Calculated properties

Mg₆Ge₂Si in Immm by r²SCAN + SOC (remark: The undoped crystal's own electrons and holes change the coefficient by 10 μV/K or more up to 10¹⁹ per cm³ at 600 K and up to 10²⁰ at 900 K, and the second set's often at heavier doping and lower temperature too. Those values, of which some even have their sign reversed, hang on the gap, and on giving electrons and holes the same relaxation time. r2SCAN usually makes a gap too narrow. HSE06 gives these bands a gap of 0.47 eV) → intrinsic carrier density at 300 K 8.4e+15 per cm³, intrinsic carrier density at 600 K 1.3e+18 per cm³, intrinsic carrier density at 900 K 9.1e+18 per cm³
CrSnF4 in C2/c, at 300 K by r²SCAN+U → median vg of heat-carrying phonons along the κ_max direction 1.8 km s⁻¹, median τph (heat carriers, highest-κ direction) 3.2 ps